First-principles data

harmonic transition-state theory on RPBE//rev-vdW-DF2 run on reaction Mo(N(CH3)2)(NH)* + H* → Mo(NH)* + HN(CH3)2* on Mo/N-terminated β-Mo2N(001) (remark: the program warned about an electronic state; the saddle is only one stage's, and another may be higher; a much lower path may exist; DFT didn't follow the whole path) finished: log10 of the reverse rate constant in s⁻¹ at 300 °C, per site at unit coverages = 7.1
r2SCAN run on tetragonal (P42/nmc) HfO2, clamped to the polar phase's (101) plane at +3% biaxial strain, in its own lowest orientation (remark: not checked against measurements; the tetragonal cell is distorted, and is tetragonal only on average) finished: short lattice constant of the pseudocubic cell = 5.049 Å, intermediate pseudocubic lattice parameter = 5.181 Å, longest pseudocubic lattice constant = 5.208 Å